Computed values

Q: What does PBEsol give for a 2D form of tungsten diselenide (WSe₂)?
A: The E_vac − EF is 4.40 eV.

Q: What does RPBE give for a 2D form of MoReSe₄?
A: The E_vac − EF is 4.21 eV.

Q: What does LDA give for a 2D form of MnFeSSe (uniaxially strained in-plane by -2.4%, normal to a shortest lattice vector) (remark: doubtful)?
A: The E_vac − EF is 4.63 eV.

Task: estimate the WC result for a 2D form of tantalum diselenide (TaSe₂).
Answer: E_vac − EF 4.86 eV

Task: estimate the PBE result for a 2D form of SbVTe₄ (uniaxially strained in-plane by +3%, normal to a shortest lattice vector, remaining dimensions unchanged).
Answer: E_vac − EF 5.11 eV

Task: estimate the PBEsol result for a 2D form of tantalum ditelluride (TaTe₂).
Answer: E_vac − EF 4.51 eV

Task: estimate the PBEsol result for a 2D form of MoZrS₄.
Answer: E_vac − EF 5.92 eV

Task: estimate the PBE result for a 2D form of NbSnS₄.
Answer: E_vac − EF 6.14 eV

Q: What does PBE+U give for a sheet of InF2?
A: The E_vac − EF is 4.72 eV.

Task: estimate the PBE result for a 2D form of NbWZrS₆.
Answer: E_vac − EF 5.97 eV

Task: estimate the PBEsol result for a 2D form of titanium disulfide (TiS₂).
Answer: E_vac − EF 5.75 eV

Task: estimate the PBE result for a 2D form of TiSnS₄ (-3% equibiaxial in-plane strain).
Answer: E_vac − EF 6.13 eV

Task: estimate the PBEsol result for a 2D form of ReSSe (lattice parameters set to WSSe values) (remark: doubtful).
Answer: E_vac − EF 4.31 eV

Q: What does LDA+SOC give for a sheet of Mo2ReS3Se3 (-0.75% biaxial strain in its plane) (remark: doubtful)?
A: The E_vac − EF is 4.35 eV.

Q: What does LDA give for a 2D form of CuCoSeTe (lattice parameters set to FeCoSeTe values) (remark: doubtful)?
A: The E_vac − EF is 4.75 eV.

Q: What does rev-vdW-DF2 give for a sheet of WMo3O12 (remark: doubtful)?
A: The E_vac − EF is 8.20 eV.

Q: What does PBE give for a 2D form of TaWTe₄ (+3% equibiaxial in-plane strain)?
A: The E_vac − EF is 4.92 eV.

Task: estimate the PBE result for a 2D form of HfSnS₂Se₂.
Answer: E_vac − EF 5.98 eV

Q: What does HSE06 give for a sheet of TiMoSeTe3 (on the lattice of WMoSeTe3) (remark: doubtful: this k-mesh is coarse for a metal)?
A: The E_vac − EF is 5.09 eV.

Task: estimate the PBEsol result for a 2D form of ordered TiSeTe₀.₂₅S₀.₇₅ (remark: doubtful).
Answer: E_vac − EF 5.31 eV

Task: estimate the vdW-DF-cx result for a 2D form of WReS₄.
Answer: E_vac − EF 4.42 eV

Q: What does r2SCAN give for a sheet of NbSSe (-1.5% uniaxial strain in its plane, at right angles to a shortest lattice vector) (remark: doubtful)?
A: The E_vac − EF is 5.78 eV.

Q: What does r2SCAN give for a sheet of In2Te2S?
A: The E_vac − EF is 5.39 eV.

Q: What does PBEsol give for a 2D form of PdNb₂Te₆?
A: The E_vac − EF is 4.62 eV.